First-principles data

When an oxygen interstitial (Oᵢ) in delafossite RhCuO₂ (Δμ at the growth limit of lowest defect ΔH_f) is calculated with r²SCAN with HSE06 band edges (remark: further charges may be stable), the formation energy with Fermi level at valence band top (charge 0) is 1.29 eV.